DFT results

Gd₃Co₇B₂ [R3̄m]; r²SCAN; E_f -0.18 eV atom⁻¹
CsCaI₂Cl [P4/mmm]; r2SCAN+rVV10; E_f -2.11 eV atom⁻¹
LaMnSi [P4/nmm]; PBE; E_f -0.48 eV atom⁻¹
Cs₃V₇O₁₆ [P1̄]; r2SCAN+U; E_f -2.45 eV atom⁻¹
Y₂FeIr₃ [P6₃/mmc]; r²SCAN; E_f -0.74 eV atom⁻¹
Mn₄P₂Se [R3m]; r2SCAN+rVV10; E_f -0.58 eV atom⁻¹
potassium nitrite [Cm]; r2SCANh; E_f -0.96 eV atom⁻¹ [measured: formation enthalpy -370.2 kJ/mol (monoclinic, 298 K)]
Pd₂AgCd [Fm3̄m]; r²SCAN; E_f -0.30 eV atom⁻¹
ordered Rb₀.₅Na₀.₅NiF₃ [Amm2]; r2SCAN+rVV10; E_f -2.60 eV atom⁻¹
Li2Be2O3 [Pnnm]; r²SCAN; E_f -2.51 eV atom⁻¹
SrZrGeO₅ [C2/c]; PBEsol; E_f -2.81 eV atom⁻¹
ZnB2O4 [I-4]; PBE; E_f -2.10 eV atom⁻¹
ZrGa₄ [P4/mmm], spin-unpolarized; PBE; E_f -0.36 eV atom⁻¹
Na₂LiTaO₄ [P2/c]; PBE; E_f -2.35 eV atom⁻¹
TiCrH₄ [P4/mmm]; r²SCAN; E_f -0.28 eV atom⁻¹
TlFeBr₄ [Pnna]; r2SCAN+rVV10; E_f -0.81 eV atom⁻¹
MnF [R-3m]; r2SCAN+U; E_f -1.96 eV atom⁻¹
K₃FeTe₂O₉ [P6₃/mmc]; HSE06; E_f -1.38 eV atom⁻¹
MnFeRh₂ [Fm3̄m]; r²SCAN; E_f -0.36 eV atom⁻¹
Ru2NbIn [Fm-3m]; r²SCAN; E_f -0.37 eV atom⁻¹
Gd(SeO3)Cl [Pnma]; r²SCAN; E_f -2.18 eV atom⁻¹
Mn₅CoGa₂ [Pmn2₁]; r²SCAN; E_f -0.19 eV atom⁻¹
thortveitite-type scandium pyrogermanate; r²SCAN; E_f -2.76 eV atom⁻¹
YCo₃Ni₂ [P6/mmm]; r2SCAN+rVV10; E_f -0.14 eV atom⁻¹
Na₇NbSiSe₈ [P1]; HSE06; E_f -1.07 eV atom⁻¹
La2Ni2InH5 [P4/mbm]; r²SCAN; E_f -0.42 eV atom⁻¹
Pb₂V₅O₈(PO₄)₃ [P1]; r2SCAN+U; E_f -2.35 eV atom⁻¹
Na₂NiCoO₄ [P2/m]; r²SCAN; E_f -1.49 eV atom⁻¹
inverse spinel cobalt orthotitanate [Imma]; r2SCAN+U+rVV10; E_f -2.13 eV atom⁻¹ [measured: Co2TiO4 (Fd-3m): formation enthalpy -1447 kJ/mol (298 K)]
NiRhF₆ [R3̄]; r2SCAN+U; E_f -1.95 eV atom⁻¹
YRh₃B₂ [P6/mmm]; r²SCAN; E_f -0.77 eV atom⁻¹
CdInGaTe₄ [I4̄]; r2SCAN+rVV10; E_f -0.46 eV atom⁻¹